ordered In0.8Ga0.2P0.4As0.6 [Cm, No. 8]; r²SCAN; m_e*: 0.04 m₀
Pd2MnGa [Fm-3m, No. 225]; WC; net magnetization: 1.01 μ_B/atom
W2Co3PtNi2 [Pmm2, No. 25], on the lattice of Fe2Co3PtNi2; r²SCAN; Θ_D (elastic): 432.7 K
CoNi5 [Cmmm, No. 65], on the lattice of CoPd5; r²SCAN; net magnetization: 1.02 μ_B/atom
CsAuS2 [Cmcm]; HSE; cell volume per atom: 38.5 Å3/atom
Mg2GeS4 [P-3m1, No. 164], on the lattice of Mg2SiS4; HSE; computed direct band gap: 2.871 eV
ordered ZnGe0.5Si0.5As2 [P1, No. 1]; GGA-PBEsol; cell volume per atom: 22.0 Å3/atom
HgZn3S4 [P3m1], -1% biaxial strain in the (0001) plane; evGW0@r2SCAN; computed band-gap energy: 2.01 eV
Mg3RuPd2Si3 [P-62m, No. 189]; PET-OMAD-S (machine-learned potential); compression modulus: 128 GPa
Mo4ReS9Te [Cm, No. 8], -2.4% biaxial strain in the (001) plane; HSE03; computed band-gap energy: 0.00 eV
HgI2 [C2/m], on the lattice of CdI2; HSE06+D3(BJ); computed direct band gap: 2.118 eV [observed: unstrained HgI2 (P42/nmc): band gap = 2.14 eV (300 K)]
Ni3AgCuGa3 [Pmm2, No. 25]; GGA-PBEsol; ΔE_f: -0.14 eV atom⁻¹